At the r2SCAN meta-GGA level, B-phase vanadium dioxide (001) (6.2 Å thick layer) (remark: doubtful: it includes the strain energy of another functional's geometry) shows a surface energy of 0.69 J/m2.
At the DFT (PBEsol) level, the (110) surface of antifluorite K2PtCl6 (Fm-3m) (3.4 Å film) shows a surface energy of 0.13 J/m2.
According to MACE-MPA-0 (machine-learned potential), tetragonal zirconium dioxide (100) (5.4 Å thick layer) has a surface energy of 1.49 J/m2. In the lab, ZrO2 (tetragonal, P42/nmc) shows a mean surface energy of 0.9 J/m² (powder, nanostructure, surface enthalpy, nanocrystalline, area from XRD crystallite size, oxide melt solution calorimetry).
At the PBEsol+D3(BJ) level, sphalerite zinc selenide (110) (18.3 Å thick layer) (remark: doubtful: it includes the strain energy of another functional's geometry) shows a surface energy of 0.72 J/m2. As measured, it has a surface energy of 0.6 J/m² ((110) face, fracture energy, fracture experiments).
According to DFT (PBE), ZnAgCa₂ (010) (Amm2, #38) (6.1 Å thick layer) (remark: doubtful: it includes the strain energy of another functional's geometry) has a surface energy of 0.89 J/m2.
According to PET-OMat-S (machine-learned potential), ZnCdSe₂ (112̄0) (P3m1, #156) (6.2 Å thick layer) has a surface energy of 0.23 J/m2.
According to SevenNet-l3i5 (machine-learned potential), the (10-10) surface of wurtzite CdS (P63mc) (3.6 Å film) has a surface energy of 0.24 J/m2.
According to DFT (PBEsol), ZrHfSe₄ (112̄0) (R3̄m, #166) (9.9 Å thick layer) has a surface energy of 0.02 J/m2.
According to r2SCAN meta-GGA, NbTaTiC₃ (010) (Imm2, #44) (4.4 Å thick layer) (remark: doubtful: it includes the strain energy of another functional's geometry) has a surface energy of 1.83 J/m2.
At the PET-OMat-S (machine-learned potential) level, InGaAsSb (112̄0) (R3m, #160) (6.6 Å thick layer) shows a surface energy of 0.34 J/m2.
At the DFT-LDA level, the (100) surface of TiNbO4 (I-4m2) (3.9 Å film) (remark: doubtful: it includes the strain energy of another functional's geometry) shows a surface energy of 0.87 J/m2.
At the MACE-MPA-0 (machine-learned potential) level, PtCoFe (100) (Imm2, #44) (6.6 Å thick layer) shows a surface energy of 2.07 J/m2.
According to DFT (PBE), CoAgSrAs₂ (100) (P4/nmm, #129) (4.4 Å thick layer) has a surface energy of 0.70 J/m2.
At the EAM (force field) level, AgAu₄ (001) (Immm, #71) (22.1 Å thick layer) shows a surface energy of 1.22 J/m2.
At the DFT (PBE) level, In₃AsSb₂ (100) (Imm2, #44) (6.9 Å thick layer) shows a surface energy of 0.40 J/m2.
At the DFT (PBE) level, LiMgPdSn-type CoFeVSi (110) (4.0 Å thick layer) shows a surface energy of 2.15 J/m2.
According to DFT (PBEsol), the (100) surface of TiNiGeSi (Pmn21) (7.6 Å film) has a surface energy of 1.39 J/m2.
According to MACE-MPA-0 (machine-learned potential), a (112̄0)-oriented surface of kotulskite (palladium monotelluride) (P6₃/mmc, #194) (10.5 Å thick layer) has a surface energy of 0.44 J/m2.
At the DFT (PBE) level, AlGaAsSb (010) (Cm, #8) (8.4 Å thick layer) shows a surface energy of 0.45 J/m2.
According to DFT (PBE), Al₆NiRu (112̄0) (P6̄m2, #187) (10.4 Å thick layer) (remark: doubtful: it includes the strain energy of another functional's geometry) has a surface energy of 1.13 J/m2.
At the SevenNet-0 (machine-learned potential) level, Zr₂HfN₃ (101̄0) (P3̄m1, #164) (8.3 Å thick layer) shows a surface energy of 2.01 J/m2.
At the DFT (PBE) level, the (10-10) surface of wurtzite AlN (P63mc) (10.9 Å film) shows a surface energy of 2.12 J/m2.
According to DFT-LDA, Ta₃Hf₂ (001) (C2/m, #12) (8.7 Å thick layer) has a surface energy of 2.47 J/m2.
According to TPSS, alpha-boron (0001) (4.2 Å thick layer) (remark: doubtful: it includes the strain energy of another functional's geometry) has a surface energy of 3.48 J/m2.
According to PET-OMAD-S (machine-learned potential), GeSiCSn (112̄0) (P3m1, #156) (3.8 Å thick layer) has a surface energy of 0.92 J/m2.
According to DFT (PBE), PtNi (100) (C2/m, #12) (13.1 Å thick layer) has a surface energy of 1.66 J/m2.
At the DFT (PBE) level, the (11-20) surface of TaSiC2 (P3m1) (9.7 Å film) shows a surface energy of 1.82 J/m2.
According to DFT (PBEsol), the (110) surface of MgCdSe2 (I-42d) (10.6 Å film) has a surface energy of 0.42 J/m2.
According to PET-MAD-S 1.6 (machine-learned potential), Si₂CGe (112̄0) (R3m, #160) (3.5 Å thick layer) has a surface energy of 0.89 J/m2.
At the DFT (PBEsol) level, MoWGeSi₃ (010) (Amm2, #38) (9.1 Å thick layer) shows a surface energy of 2.33 J/m2.
At the DFT (PBE) level, YbBaPBr (112̄0) (R3m, #160) (8.9 Å thick layer) shows a surface energy of 0.57 J/m2.
At the DFT (PBEsol) level, Sn₂Ti₃Sb₂ (001) (C2/m, #12) (10.7 Å thick layer) shows a surface energy of 0.72 J/m2.